Simulation summary

Task: estimate the DFT (LDA) result for AlCNbW [P-3m1, trigonal].
Answer: density of electronic states g(E) within roughly 0.4 eV on either side of the Fermi level 0.427 states/eV per atom

Task: estimate the DFT-PBEsol result for a neutral P vacancy (next to 3 Ti and 3 V) in TiV3C2P2 [P3m1] (32-atom cell).
Answer: density of electronic states g(E) within roughly 0.4 eV on either side of the Fermi level 0.473 states/eV per atom

Q: What does DFT-r2SCAN give for a neutral V_W center (site 1 of 3) in MoW₇ [R-3m, rhombohedral] (32-atom cell)?
A: The density of electronic states g(E) within roughly 0.4 eV on either side of the Fermi level is 0.450 states/eV per atom.

Task: estimate the r²SCAN+SOC result for a Sn_Sb center (4-fold site) in PPd₄Sb₃Sr₂ [P-4m2, tetragonal] (1 in 12).
Answer: density of electronic states g(E) within roughly 0.4 eV on either side of the Fermi level 0.469 states/eV per atom

Q: What does MS-PBEl give for a neutral V_N center (next to 6 Cr) in Cr₂Mo₃N₅ [P-6m2, hexagonal] (40-atom cell)?
A: The density of electronic states g(E) within roughly 0.4 eV on either side of the Fermi level is 0.594 states/eV per atom.

Task: estimate the DFT-r2SCAN result for a neutral In-on-Ir antisite in Y5Ir2In4 [Pbam] (44-atom cell).
Answer: density of electronic states g(E) within roughly 0.4 eV on either side of the Fermi level 0.506 states/eV per atom

Task: estimate the DFT-PBEsol result for a neutral V_Nb center (14-fold site) in Nb₈Pd [I4/mmm, tetragonal] (27-atom cell).
Answer: density of electronic states g(E) within roughly 0.4 eV on either side of the Fermi level 0.960 states/eV per atom

Q: What does optB88-vdW give for a neutral Mgᵢ center in As₃Mg₄ [I-43d, cubic] (56-atom cell)?
A: The density of electronic states g(E) within roughly 0.4 eV on either side of the Fermi level is 0.302 states/eV per atom.

Task: estimate the MS1 result for Al substituting for Ni in HfNiP [P-6m2] (1 in 12).
Answer: density of electronic states g(E) within roughly 0.4 eV on either side of the Fermi level 0.432 states/eV per atom

Q: What does vdW-DF2 give for Fe₂Si₃Zr₃ [Cmcm, orthorhombic]?
A: The density of electronic states g(E) within roughly 0.4 eV on either side of the Fermi level is 0.849 states/eV per atom.

Task: estimate the DFT-HSE06 result for GaRh₂V [P4/mmm, tetragonal].
Answer: density of electronic states g(E) within roughly 0.4 eV on either side of the Fermi level 0.495 states/eV per atom

Q: What does MS2 give for Co₃GeSi₂ [P-3m1, trigonal]?
A: The density of electronic states g(E) within roughly 0.4 eV on either side of the Fermi level is 0.234 states/eV per atom, the spin polarisation of the electronic states near the Fermi level is 6.40 % and the maximum local spin moment is 0.942 Bohr magnetons.